DFT results

Crystal & Space group & Case & Theory & Average nearest-neighbor outward relaxation at the defect site [Å] & Largest atomic shift in the host crystal [Å] \\
\hline
Fe$_{2}$CoNiB$_{4}$ & Pm, #6 & point defect $\mathrm{Fe_{Ni}}$[0], 32-atom host supercell & GGA-PBE & -0.023 & 0.048 \\
chalcopyrite CuGaSe$_{2}$ & I$\bar{4}$2d, #122 & point defect $\mathrm{Cu_{Se}}$[0], 32-atom host supercell & GGA-PBE & 0.025 & 0.302 \\